First-principles data

formula  space group  case  method  remark  formation energy [eV/atom]
tetragonal Ge4C  I-4m2, tetragonal  -  PET-MAD-S 1.6 (machine-learned potential)  -  0.4
rhombohedral CdZn3S3Se  R3m, rhombohedral  -  r²SCAN  doubtful: it includes the strain energy of another functional's geometry  -0.9
trigonal PdCo  P3m1, trigonal  -  GGA-PBEsol  -  0.1
CuPt-ordered In0.5Ga0.5Sb  -  -  optB86b-vdW  doubtful: it includes the strain energy of another functional's geometry  -0.1
trigonal MgHgZn2S4  P3m1, trigonal  P3m1 order with 30% unlike pairs  WC  doubtful: it includes the strain energy of another functional's geometry  -0.8
rhombohedral ScSbSe3  R3m, rhombohedral  -  LDA  -  -1.0
rhombohedral HfWCTi  R3m, rhombohedral  -  MACE-MPA-0 (machine-learned potential)  -  -0.3
orthorhombic GeTiCSn  Pmm2, orthorhombic  -  GGA-PBE  -  0.4
monoclinic IrPt2NiSi4  Pm, monoclinic  -  GGA-PBEsol  -  -0.7
trigonal GeGa2Sb2Te7  P3m1, trigonal  -  r²SCAN  doubtful: it includes the strain energy of another functional's geometry  -0.1
Sr2ZrTiO6  P4mm  -  WC  doubtful: it includes the strain energy of another functional's geometry  -3.3
tetragonal MnAs2F12  I-42d, tetragonal  -  PBE+U  -  -2.6